Simulation summary

r²SCAN predicts that a Ti atom occupying a Ta lattice site paired with the Ta vacancy in θ-TaN (lowest-energy structure on the migration pathway) (remark: not checked against measurements) has a lowest principal elastic dipole moment (positive sign: defect expands the lattice) of -28.9 eV, a P2, elastic dipole tensor eigenvalue with P1 ≤ P2 ≤ P3 (positive for expansion) of -5.3 eV and a maximum eigenvalue of the elastic dipole tensor Pij (positive = expansive) of -4.0 eV.

transition-state theory on optB88-vdW//r2SCAN+rVV10 gives the reaction O-H* + Mo(NMe2)4 → O-Mo(NMe2)3* + HNMe2 (Mo(NMe2)4 = tetrakis(dimethylamido)molybdenum) on SiOCH model surface of methylated a-SiO2 (2.8 Si-CH3/nm², 1.4 OH/nm²) (lateral cell area 1.45 nm², under 10 Pa of gas) (remark: r2SCAN+rVV10 missed its lab check on sticking probabilities; one patch of a glass that a learned potential made; the slab may have a lower form) an Arrhenius activation energy of the reaction from the adsorbed state at 250 °C of 0.05 eV, a log10 of the rate constant from the adsorbed state in s⁻¹ at 250 °C of 11.6 and a log10 of the reactive sticking coefficient at 250 °C of 0.0.

r²SCAN predicts that a Ga atom (bonded to 4 O at 1.81 to 1.88 Å) (the lower in coupling of 2 such) in amorphous In-Ga-Zn-O (In:Ga:Zn = 4:1:1) (quenched, defect-free, sample ID 2) (remark: such values missed their lab check; a learned potential made the glass) has a quadrupole interaction constant C_Q of the ⁷¹Ga nucleus of 14.1 MHz and a quadrupolar asymmetry parameter ηQ of 0.48.

PBEsol ΔSCF on r2SCAN+rVV10 geometries gives an O atom (in HOZn; bonded to H and Zn, and to Zn of the surface) of the adsorbed product of the step O-ZnEt* + H2O → O-Zn(OH)* + C2H6 (earlier: ZnEt2 binds at O-H and loses Et as C2H6) on amorphous InGaZnO4 surface at a coverage of 6.9 OH per nm² (coverage = 0.86/nm2) (remark: its lab check passed, but had no case like this; one small patch, and a learned potential made the glass; the surface is metastable, as it has a lower form; the product may have lower forms) an O 1s binding energy (referenced to the vacuum level of the adsorbate-free surface, calibrated to one measured line) of 536.73 eV and an O 1s binding energy shift relative to the substrate peak of 2.09 eV.

r2SCAN on r2SCAN+rVV10 geometries gives a free-standing (101) slab of polar orthorhombic (Pca21) HfO2 with 8 cation layers (polar axis ∥ c, 1×2 cell (73 Å²), F⁻ added on the (+) face and O→F substitution on the (−) face, 1 each per cell) (remark: not checked against measurements) a bulk energy difference ΔE, parent phase minus monoclinic (P21/c) phase of 61.7 meV per cation and a vacuum level of the positively polarized surface relative to the negatively polarized surface of -1.48 eV.

r2SCAN+rVV10 gives wurtzite-phase ZnO in which selenium occupies 4.17% of the anion positions (Zn48O46Se2 periodic cell, no epitaxial constraint, relaxed lattice, free of domain walls) a clamped-ion piezoelectric stress constant e33 of -0.66 C/m², an e33 (internal-strain contribution) of 1.96 C/m² and a clamped-ion C33 of 305 GPa.

r2SCAN+rVV10 predicts that one Mo adatom on 0.25 ML I/Ir(111) (remark: not checked against measurements; the adatom is metastable, as it's lower once it enters or rearranges the surface; the slab's magnetism may be an artefact; the added element's arrangement is assumed) has a minimum activation energy for surface diffusion by hopping of 0.604 eV.

PBE0-D3(BJ) gives the gas-phase reaction ZrMeCl3 → ZrCl3 + Me a R(Zr-C_LG) in the reactant, LG = leaving group of 2.174 Å, a summed Wiberg-Mayer bond order to the departing ligand of 0.94, a relaxed force constant (1/compliance constant) of the scissile bond of 206 N/m, a net Bader charge on the leaving group in the reactant of -0.46 e and a vertical electronic dissociation energy (unrelaxed fragments) of 345 kJ mol⁻¹.

ωB97M-V//r2SCAN+rVV10 gives Hf(OiPr)4 adsorbed on Si(100)-(2×1), with one Cl on each dimer atom (undissociated, 0.42 molecules/nm²) (remark: not checked against measurements; counts from the monomer, though the vapour can be largely dimers) an electronic adsorption energy ΔE_ads, exothermic negative of -0.91 eV.

B2GP-PLYP-D3(BJ)//ωB97X-D3(BJ) predicts that the reaction Rh(O2CH)(g) + e⁻ → Rh⁺(g) + O2CH(g) + 2e⁻ (remark: not checked against measurements; an atom's spin-orbit lowering may be too small) has a thermodynamic threshold energy at 0 K of 11.21 eV.

CCSD(T) with measured sublimation enthalpies and rev-vdW-DF2's formation energy of the solid predicts that the reaction TiBr4(g) + 2 Si2H6(g) → TiSi2(s) + 2 SiBr2(g) + 6 H2(g) has a ΔrH(298 K) of 1.76 eV.

harmonic transition-state theory on rev-vdW-DF2 gives the reaction Sc(CH3CH(CH2)CH3)Cp2* → ScCp2* + CH3CH(CH2)CH3* on Al/Sc-terminated Al3Sc(111) (remark: this method missed its lab check on barriers) a log10 of the site-normalized backward rate constant in s⁻¹ at unit coverages, 300 °C of 5.3.

optB88-vdW//rev-vdW-DF2 predicts that PhEt adsorbed on Mo(110) precovered with 8.0 O per nm² (1.12 nm² cell, PhEt: ethylbenzene) (remark: the same calculation in rev-vdW-DF2 missed its lab check on clean surfaces; the layer rearranges into a higher form than its reference, and a lower one may exist) has an adsorbate binding energy (negative = attractive) of -1.95 eV and a ΔE_ads relative to the clean surface (positive = weaker adsorption) of 0.53 eV.

DFT-LDA gives B-doped wurtzite AlN with B on 16.7% of cation sites ((0001) film, +1% biaxial strain, one Al40B8N48 SQS) (remark: the same calculation in r2SCAN+rVV10 missed its lab check) a kt^2 of 8.2 %.

r²SCAN predicts that cleavage through a sheet of Be on Al sites in the (111) plane of Al (Fm-3m) (3.63 Be per nm² or 1 per 4 primitive cells of the plane, neutral cell, cut between atomic planes 2.30 Å apart) has a traction at a rigid opening displacement of 2.2 Å of 2.49 GPa.

r2SCAN+rVV10//rev-vdW-DF2 predicts that SiI3N(C(CH3)(NCH3))(CH3)* → SiI2N(C(CH3)(NCH3))(CH3)* + I* on the Si-terminated CoSi2(111) surface (remark: the same calculation in rev-vdW-DF2 missed its lab check; a lower, chelated state may have been missed) has an Ea from the adsorbed reactant of 0.36 eV.

optB88-vdW//rev-vdW-DF2 predicts that the CCOH/Ru(10-15) adsorption system (remark: the same calculation in rev-vdW-DF2 missed its lab check) has a ΔE_form with CH4, H2O and H2 gases as the energy reference of 1.90 eV.

HSE predicts that the S vacancy in zinc-blende ZnS (ground-state configuration in each charge state) (remark: not checked against measurements) has a relaxation volume (charge state -1, electron reservoir at the VBM) of -23.0 Å3, a relaxation volume in charge state -1 with the Fermi level at the conduction band minimum of -33.2 Å3, a lower bound over defect orientations of the formation energy change per unit tensile biaxial strain in the (001) plane, charge -1, Fermi level at VBM of 53 meV/%, a max. slope of formation energy vs. (001) biaxial tensile strain across orientational variants of the defect, q = -1, EF = VBM of 161 meV/%, a strain derivative of the defect formation energy for uniaxial stress along [110] (tensile strain positive), charge state -1, EF at the VBM, minimum over defect orientations of 27 meV/% and a maximum strain derivative of the defect formation energy over orientations, uniaxial tension along [110], charge state -1, Fermi level at the VBM of 82 meV/%.

HSE06 at r2SCAN's lattice gives C on Al's site next to interstitial H in α-Al2O3 (R-3c) (charge 0, C3 symmetry) a C–H bond length at the defect of 1.043 Å.

GGA-PBEsol gives Pca2₁ HfO2 with 9.38% Zn on cation sites, compensated by vacancies on 4.69% of O sites (fully relaxed Hf29Zn3O61 supercell, one special quasi-random structure) a ⟨ε^S⟩, static relative permittivity of 23.3, a long-axis (a) static dielectric constant, strain-clamped of 20.4, a static dielectric constant along b at fixed strain of 24.7 and an εcc(0) at fixed strain, c being the polar axis of 24.9.

r²SCAN predicts that a Si dangling bond (backed by three Si) with added H near the interface of HfO2 on Si(001) (0.6 Å into the Si from interface 1, the upper (001) face of Si against HfO2) (remark: one site in one model; a lower structure may be missing; the same calculation in HSE06 missed its lab check) has an E_bind (EF at Si VBM, relative to interstitial H at 7.9 Å depth in Si, positive = bound) of 2.01 eV, an energy required to move the bound H to an interstitial site 7.9 Å into the Si when the Fermi level lies at mid-gap of Si of 2.39 eV and a hydrogen binding energy relative to its interstitial position 7.9 Å into the silicon (Fermi energy at the conduction-band minimum of Si, positive if favourable) of 2.26 eV.

HSE06 ΔSCF gives a Zn atom (bonded to 4 O at 1.92 to 2.15 Å; 6.9 Å into the amorphous InGaZn4O7 from the interface) in a stack of a-Al2O3 on a-InGaZn4O7 (remark: atoms' shifts narrowly missed their lab check; one small model of the interface) a Zn 2p binding energy shift relative to the average inside the amorphous InGaZn4O7 of -0.32 eV.

optB88-vdW//rev-vdW-DF2 gives the reaction MoH2Cp2* + H* → MoH2(Cp)* + CpH* on Si-terminated hexagonal MoSi2(10-11) (remark: the same calculation in rev-vdW-DF2 missed its lab check; DFT didn't follow the whole path) a reaction barrier referenced to the separately adsorbed reactants of 1.39 eV.

r2SCAN on r2SCAN+rVV10 geometries gives the reaction Mg-O + H2O → Mg-OH + H-O of one molecule with one Mg-O bond in glassy MgAl2O4 (one representative site: d(Mg–O) = 2.2 Å, attacked Mg neighbors 5 O, leaving O neighbors 2 Al + 2 Mg, ∠Mg–O–X = 90°, 95°, 106° from this bond) (remark: barely checked against measurements; a learned potential made the glass; other bonds change too; probably about 0.2 eV too low, to judge by coupled cluster on molecules; the search is unsure in glasses with a metal) an energy of the transition state with respect to the separated reactants (free molecule and glass) of 1.38 eV and an ETS − E(lowest state of the molecule beside the bond) of 0.30 eV.

r²SCAN gives tetragonal P42/nmc HfO2 with V substituting 6.25% of the cation sites and N substituting 3.12% of the anion sites (fully relaxed Hf30V2O62N2 supercell, one special quasi-random structure) (remark: the same calculation in r2SCAN+rVV10 missed its lab check) an energy relative to the polar orthorhombic Pca2_1 phase of 37.4 meV per formula unit.

r2SCAN-D4//ωB97X-D3(BJ) predicts that the gas-phase dissociative electron attachment e⁻ + CoBr(CO)2 → Co(CO)2⁻ + Br (remark: not checked against measurements; a ground state's spin is unsure) has a thermodynamic threshold energy at 0 K of 2.34 eV.

detailed balance with unit sticking on optB88-vdW//rev-vdW-DF2 predicts that a cyclo[CH2CH2CH2CH2CHCH] adsorbate on tetragonal WSi2(112) with Si termination (remark: the same calculation in rev-vdW-DF2 missed its lab check on binding energies) has a common logarithm of the desorption rate coefficient k_des in s⁻¹ at 200 °C of 4.2, a common logarithm of the desorption rate coefficient k_des in s⁻¹ at 300 °C of 6.6 and a common logarithm of the desorption rate coefficient k_des in s⁻¹ at 400 °C of 8.2.

HSE06-D3(BJ)//r2SCAN+rVV10 with a CCSD(T) cluster correction gives the reaction AsH3(g) → AsH2* + H* (dissociative adsorption) at two bonded surface atoms (bare Ge and bare Ge) on Ge(110) surface with its remaining dangling bonds terminated by H (1.36 nm² simulation cell) (remark: not checked against measurements) a ΔE_ads before reaction (negative if bound) of -0.73 eV and an overall reaction energy, from the separated reactants to the product of -1.95 eV.

r²SCAN predicts that an O vacancy holding one H in amorphous In-Zn oxide (In:Zn = 1:2) (remark: a learned potential made the glass; not checked against measurements; in r2SCAN it would probably ionise first at some sites) has a std. dev. over sites of the lowest single-hop barrier, H from metal to hydroxyl, charge +1 of 0.46 eV and a std. dev. of the lowest single-hop energy barrier over sites, H migration among metal sites, charge state +1 of 0.67 eV.

r2SCAN on r2SCAN+rVV10 geometries predicts that the reaction Si-OH + H2 → Si-H + H2O of one molecule with one Si-OH bond in amorphous SiO2 with one OH group to six Si (modelled as Si36O75H6) (at one 1.61 Å bond picked as typical, with the attacked Si bonded to 4 O, and the leaving O to 1 H and 1 Si at an angle of 127° to the bond) (remark: not checked against measurements; the glass is a bond-switching model) has an energy of the molecular precursor state relative to the gas-phase molecule plus the empty glass of -0.03 eV.

rev-vdW-DF2//r2SCAN+rVV10 predicts that SiH3(NSi2H6) adsorbed on bare TiN(100) (1.16 nm² cell) (remark: not checked against measurements) has a molecular adsorption energy (negative if bound) of -1.55 eV.

r2SCAN + a Boltzmann size-effect model gives Ti2Rh (I4/mmm) ((101) single crystal, in-plane transport perpendicular to [010], fully diffuse surface scattering (p = 0)) (remark: not checked against measurements; its bulk resistivity comes from a calculation that missed its lab check) a 295 K resistivity of a 5 nm-thick film of 41.1 uOhm cm, a 295 K resistivity of a 10 nm-thick film of 28.1 uOhm cm and a 295 K resistivity of a 20 nm-thick film of 21.1 uOhm cm.